[HSE06 on r²SCAN geometries (VASP)] AlSb (F-43m), Si on Al's site at the intrinsic stacking fault on (111), charge +1, relative to its site in the bulk on the polar fault's lower-energy side (remark: not checked against measurements; uncertain by about 0.005 eV from the potential step across the fault): site energy (0.5 Å from the fault's middle towards the cation face, in hexagonal stacking) = 0.011 eV, site energy (3.1 Å from the fault's middle towards the anion face, in hexagonal stacking) = 0.016 eV, site energy (4.0 Å from the fault's middle towards the cation face, in cubic stacking) = 0.000 eV
[HSE06 on r²SCAN geometries] a-In-Ga-O (cation ratio In:Ga = 1:5), Ga atom (neighbours O at 1.86, 1.87 and 1.89 Å; H at 1.64 Å; nearest metal Ga at 3.22 Å; 1.64 Å from the defect) at an O vacancy holding two H (charge +2; as one H on metal and a hydroxyl; the missing O was bonded to 1 In and 3 Ga; nearest metals Ga at 1.9 Å, Ga at 2.2 Å, Ga at 2.3 Å, In at 2.5 Å and Ga at 3.6 Å) (remark: such values missed their lab check; a learned potential made the glass): quadrupole coupling C_Q of ⁷¹Ga = -7.2 MHz, field-gradient asymmetry η = 0.88
[r²SCAN + T-matrix and Boltzmann transport] beta-Ga2O3 (C2/m), P on O's site, threefold (two tetrahedral Ga neighbors) O site, charge -1, P relaxed off the site, no free-carrier scattering, 1e20 defects/cm³, averaged over directions (remark: this method missed its lab check on dopants that give free carriers): lattice thermal conductivity at 300 K (with only the defect's mass change) = 18.5 W/(m K)
[r²SCAN+rVV10] Si(100)-(2×1), with one H on each dimer atom, F atom (bonded to Si of the surface; one of 2 alike) of reacted XeF2 (split into Xe (with no bond to the surface) and 2 × F (on Si)), coverage 0.85 per nm² (remark: other products may be lower): bond length F-Si (to the surface) = 1.62 Å, height above the adsorbate-free surface's top heavy atom = 0.7 Å
[PBE0-D3(BJ)//ωB97X-D3(BJ)] reaction WH3(g) → WH2(g) + H(g) (remark: not checked against measurements): bond dissociation energy at 0 K = 2.79 eV
[rev-vdW-DF2//r²SCAN+rVV10] hydroxylated bixbyite In2O3(111) with 3.4 bridging OH/nm², reaction O-H* + ZnCl2 → O-ZnCl* + HCl (first ligand exchange), periodic surface cell, 1.78 nm² (remark: not checked against measurements): adsorption energy before reaction (negative if bound) = -1.94 eV, reaction energy (from the separated reactants to the separated products) = 0.06 eV, reaction energy (from the separated reactants to the adsorbed products, before desorption) = -0.26 eV, desorption energy of the gaseous product = 0.32 eV
[B2GP-PLYP-D3(BJ)//ωB97X-D3(BJ)] the gas-phase dissociative ionization e⁻ + SiH2(NEt2) → SiH2 + NEt2⁺ (rearranged) + 2 e⁻ (remark: not checked against measurements): thermochemical threshold energy at 0 K = 8.08 eV
[r²SCAN+rVV10] SiH4 adsorbed on a free monolayer of WSe2, coverage 0.66 per nm², intact: deformation energy of the surface = 0.00 eV, deformation energy of the adsorbate = 0.00 eV, interaction energy of the deformed adsorbate and surface = -0.18 eV, nonlocal dispersion term of the adsorption energy = -0.13 eV, zero-point energy change on adsorption = 0.02 eV, highest harmonic wavenumber of the adsorbate = 2231 cm-1